DFT results

formula; space group; case; theory; result
Hf2Zr2N3; R3m, no. 160; -0.8% uniaxial strain along [0001]; PET-MAD-S 1.6 (machine-learned potential); "strain-induced change in total energy 0.838 meV/atom; stress along the uniaxial loading direction (positive for tension) -2.426 GPa"
Mn3Co2Ni7; Pmmm, no. 47; at 12 GPa; LDA; "electronic DOS in a window of about ±0.4 eV centered on the Fermi energy 1.307 states/eV per atom; degree of spin polarisation around E_F 28.11 %; maximum atom-resolved spin moment 2.394 Bohr magnetons"